With r2SCAN+rVV10, we obtain for TiO2 in the anatase structure ((112) film at 0% biaxial strain, space group I41/amd, the ideal anatase cell's axes a ≤ b) (remark: not checked against measurements) a lattice parameter along the a axis of 3.775 Å, a b lattice parameter of 3.775 Å, a unit-cell dimension c of 9.529 Å and a Vf.u. of 33.94 Å3. With PBEsol, we obtain for indium-doped wurtzite AlN, 8.33% of cation sites, column-ordered along the c direction (stress-free, Al44In4N48 cell) (remark: not checked against measurements) a cell parameter a of 3.146 Å and a cell length c of 5.047 Å.